Calculations on the Al_2 cluster supported on bare rutile TiO2(110) (most stable three-dimensional or standing geometry) with r2SCAN+rVV10 (remark: the lowest form lies wholly beneath the top layer; depends on the slab's thickness) yield a shortest Al-Al distance within the cluster of 2.77 Å, a shortest distance to a surface O atom of 1.82 Å, a net Bader charge on the cluster of 1.83 e, a net Hirshfeld spin moment on the cluster of 0.0 μB and an adhesion energy against the free cluster frozen in this shape (positive if bound) of 4.45 eV.